First-principles data

* Li4SiGeO6 in Cm: vdW-DF2 hole effective mass mh* harmonically averaged over directions 2.872 m_e
* Al3InN4 in P3m1, at 5 GPa: GLLB-SC hole effective mass mh* harmonically averaged over directions 0.855 m_e
* rock salt NaI, -1.5% uniaxial strain along [111]: DFT-PBE hole effective mass mh* harmonically averaged over directions 0.790 m_e
* CdSbS3 in C2/m: PBE+D3(BJ) hole effective mass mh* harmonically averaged over directions 0.597 m_e
* BaSrHfSnO6 in Pmmm: DFT-PBE (remark: doubtful) hole effective mass mh* harmonically averaged over directions 1.176 m_e
* Ti2ZrPb3O9 in P4mm, +1.5% biaxial strain in the (001) plane: DFT-PBEsol hole effective mass mh* harmonically averaged over directions 0.521 m_e, elastic strain energy 3.266 meV atom⁻¹, average of the two in-plane principal stresses (tension taken as positive) 2.831 GPa
* chalcopyrite InAgS2: DFT-PBE hole effective mass mh* harmonically averaged over directions 0.193 m_e
* orthorhombic tridymite (SiO2) in C2221, +1.5% uniaxial strain along [010]: revPBE+D3(BJ) (remark: doubtful) hole effective mass mh* harmonically averaged over directions 2.422 m_e
* TaSbO5 in I4mm: DFT-PBE (remark: doubtful) hole effective mass mh* harmonically averaged over directions 1.493 m_e
* AlIn6P5As2 in R3m, -1.5% biaxial strain in the (0001) plane: DFT-PBEsol hole effective mass mh* harmonically averaged over directions 0.109 m_e, elastic strain energy 5.257 meV atom⁻¹, average of the two in-plane principal stresses (tension taken as positive) -2.142 GPa
* Zn3CaO4 in Amm2, +2% biaxial strain in the (010) plane: mBJ hole effective mass mh* harmonically averaged over directions 1.474 m_e
* GeTi3O8 in R3m, +3.6% biaxial strain in the (0001) plane, other dimensions held: DFT-PBEsol (remark: doubtful) hole effective mass mh* harmonically averaged over directions 1.573 m_e